DFT results

When CoPd (P4/mmm) is calculated with r²SCAN, the energy of antiparallel relative to parallel spins with identical cell and atomic positions is 77.6 meV per magnetic atom, the change in the magnetic energy difference (antiparallel minus parallel) per 1% volume increase is -2.16 meV per magnetic atom, the relative volume excess of the ferromagnetic state over the antiparallel spin state is -0.69 % and the moment magnitude with parallel spin alignment relative to that with antiparallel alignment is 1.16. We ran r²SCAN on BaThTeO6 (P-6c2) and found that its atomic volume is 17.9 Å³ per atom. When HgAu2S2 (C2/m) is calculated with r2SCAN+rVV10, the formation energy per atom is -0.14 eV atom⁻¹. When Y7Fe16Co6 (Fm-3m) is calculated with r²SCAN, the highest magnetic moment on any atom is 2.78 μB, the μ_0M_s is 1.18 T, the abs((N_↑ − N_↓)/(N_↑ + N_↓)) at EF is 52 % and the energy of the lowest non-ferromagnetic order relative to the ferromagnetic state is 198.4 meV per magnetic atom. We ran r²SCAN on TiTa4N5 (P63/mmc) (remark: the magnetic order is undecided) and found that its highest magnetic moment on any atom is 0.51 μB, its μ_0M_s is 0.10 T, its abs((N_↑ − N_↓)/(N_↑ + N_↓)) at EF is 61 % and its energy of the lowest non-ferromagnetic order relative to the ferromagnetic state is 0.0 meV per magnetic atom. We ran GGA-PBE on GdPt9 (Cmmm) and found that its shear elastic modulus is 59 GPa and its E is 162 GPa. When InZrS2 (P63/mmc) is calculated with r²SCAN, the net magnetic moment μ is 0.00 μB/atom. We ran r2SCAN+U on LiMnCrO4 (Imma) and found that its atomic volume is 9.8 Å³ per atom. When EuPtBi (F-43m) is calculated with HSE, the calculated bandgap is 0.00 eV. We ran r²SCAN on ThFe3B2 (P6/mmm) and found that its atomic volume is 12.2 Å³ per atom. We ran r²SCAN on GdMg4CuAg4 (P4/m) and found that its highest magnetic moment on any atom is 7.39 μB, its μ_0M_s is 0.49 T, its abs((N_↑ − N_↓)/(N_↑ + N_↓)) at EF is 7 % and its energy of the lowest non-ferromagnetic order relative to the ferromagnetic state is 17 meV per magnetic atom. We ran r²SCAN on La2Tc3O9 (P-3m1) and found that its mass per unit volume is 6.53 g/cm3, its decomposition energy (negative if stable) is 57 meV/atom and its cohesive energy Ec is 6.14 eV atom⁻¹. When BiO(IO3) (P21) is calculated with HSE, the net magnetic moment μ is 0.00 μB/atom. We ran r²SCAN on KMgBe3F9 (R3) and found that its calculated bandgap is 8.12 eV. When WPN3 (P-62m) is calculated with r²SCAN, the formation energy per atom is -0.40 eV atom⁻¹. When AgFeCl5 (P-1) is calculated with r2SCAN+rVV10, the mass per unit volume is 3.08 g/cm3, the decomposition energy (negative if stable) is 27 meV/atom and the cohesive energy Ec is 2.97 eV atom⁻¹. We ran r2SCAN+rVV10 on CsMg4As3 (P4/mmm) and found that its mass per unit volume is 3.56 g/cm3, its decomposition energy (negative if stable) is -16 meV/atom and its cohesive energy Ec is 2.98 eV atom⁻¹. We ran r²SCAN on Tl2PbTe2 (R-3m) and found that its mass per unit volume is 7.97 g/cm3, its decomposition energy (negative if stable) is 33 meV/atom and its cohesive energy Ec is 2.70 eV atom⁻¹. When Mg2ZnS2Br2 (P3m1) is calculated with r2SCAN+rVV10, the formation energy per atom is -1.38 eV atom⁻¹. When CoMn3Se4 (I-42m) is calculated with r2SCAN+rVV10, the conduction band edge spin splitting is 0.38 eV. When Ca2MgNi7B2 (R-3m) is calculated with r²SCAN, the net magnetic moment μ is 0.00 μB/atom. We ran GGA-PBE on antiperovskite K3OI and found that its mass per unit volume is 2.78 g/cm3, its decomposition energy (negative if stable) is -8 meV/atom and its cohesive energy Ec is 2.66 eV atom⁻¹. When CuMn3Se4 (R3m) is calculated with r²SCAN, the atomic volume is 19.8 Å³ per atom. When TlZn3GaO6 (R3m) is calculated with r2SCAN+rVV10, the mass per unit volume is 7.12 g/cm3, the decomposition energy (negative if stable) is 29 meV/atom and the cohesive energy Ec is 4.08 eV atom⁻¹. We ran r2SCAN+rVV10 on CaGa2Sb2O7 (R32) and found that its formation energy per atom is -2.03 eV atom⁻¹. When NaClO4·H2O (Pna21) is calculated with an optimally tuned hybrid, the calculated bandgap is 11.00 eV. When LiSb(BO3)2 (P63/m) is calculated with r²SCAN, the formation energy per atom is -2.18 eV atom⁻¹. When Mn3Co6Sn2As (I4/mmm) (double counting: fixed, kelvin: 600) is calculated with PBEsol+DMFT at 600 K with a fixed double counting, the magnetic-ion PDOS normalized to the total DOS at the poorer DMFT gap edge (0 when the gap is absent or determined by a wide band) is 0.0 %. We ran GGA-PBE on MgMnF6 (Fm-3m) and found that its formation energy per atom is -2.79 eV atom⁻¹. When CsSbXeCl6 (F-43m) is calculated with r²SCAN, the net magnetic moment μ is 0.00 μB/atom. When MgBe4BN2 (R-3m) is calculated with GGA-PBE, the net magnetic moment μ is 0.00 μB/atom. We ran r2SCAN+rVV10 on β-AgBiSe2 and found that its mass per unit volume is 8.08 g/cm3, its decomposition energy (negative if stable) is -10 meV/atom and its cohesive energy Ec is 3.11 eV atom⁻¹. As measured, AgBiSe2 (P-3m1) has a density of 7.95 g/cm³ (300 K, X-ray density).